DFT results

compound, symmetry, theory, K_0 [GPa]
Cu2 Te2 Y7, Imm2, DFT (r2SCAN), 60